Calculated properties

Bi diffusion along the Σ9 (221)[1-10] symmetric tilt grain boundary in fcc Cu; GGA-PBEsol (remark: the same calculation in r2SCAN missed its lab check); E_segr vs the solute in its ground-state site in bulk Cu (<0 = bound) -1.16 eV